DFT results

monoclinic hafnium oxide (P2<sub>1</sub>/c, #14), F on the O site next to Y on the Hf site, charge state 0, at the O site coordinated by 3 Hf at 2.04–2.14 Å by r2SCAN (remark: such values missed their lab check) => initial-state O 1s BE shift vs. pristine bulk (one atom, 2.2 Å from defect center) -0.06 eV, O 1s core-electron binding energy shift ΔCEBE referenced to defect-free bulk (initial-state model, mean of 2 atoms at a distance of 2.3 Å from the defect centre) -0.28 eV, initial-state O 1s BE shift vs. pristine bulk (one atom, 2.7 Å from defect center) -0.26 eV, initial-state O 1s BE shift vs. pristine bulk (one atom, 2.9 Å from defect center) -0.20 eV, initial-state O 1s BE shift vs. pristine bulk (one atom, 3.1 Å from defect center) 0.08 eV, O 1s binding energy shift from the defect-free crystal in the initial-state approximation, for one atom 3.3 Å from the defect centre (lower value of 2 site types at this distance) -0.09 eV
monoclinic zirconia (P2<sub>1</sub>/c, #14), C on the O site next to Nb on the Zr site, charge state -1, at the O site coordinated by 4 Zr at 2.15–2.27 Å by r2SCAN (remark: such values missed their lab check) => initial-state O 1s core-level shift (CLS, binding-energy scale) from the perfect lattice for one atom in the shell 2.3 Å from the defect center, ranked 3rd of the shell's 3 site classes by decreasing value -0.19 eV, initial-state ΔE<sub>B</sub>(O 1s) w.r.t. perfect crystal (one atom at r = 2.3 Å from defect center, 2nd highest value of 3 site types at this r) -0.12 eV, O 1s binding energy shift from the defect-free crystal in the initial-state approximation, for one atom 2.3 Å from the defect centre (highest value of 3 site types at this distance) -0.02 eV, initial-state O 1s BE shift vs. pristine bulk (one atom, 2.6 Å from defect center) 0.01 eV, initial-state O 1s BE shift vs. pristine bulk (one atom, 2.7 Å from defect center) -0.10 eV, O 1s binding energy shift from the defect-free crystal in the initial-state approximation, for one atom 3.2 Å from the defect centre (lower value of 2 site types at this distance) -0.25 eV